{"formula": "LaSF", "sg": "Pnma", "xc": "WC", "computed band gap [eV]": 3.0, "expt.": "LaSF (tetragonal, PbFCl type, P4/nmm): optical gap 3.0 eV (diffuse reflectance)"}